According to DFT-HSE06, Ni3Zn3Ga (R-3m, No. 166) has a mean density of states in a window of roughly ±0.4 eV centred on E_F of 0.312 states/eV per atom.
According to DD-r2SCANH, a neutral silicon-on-germanium antisite defect (SiGe) in GeSiN2O (Pmm2, No. 25) (cell size N_atoms = 40) has a computed max. energy gap near E_F of 6.720 eV and a computed E_gap (HOMO-LUMO) of 6.720 eV.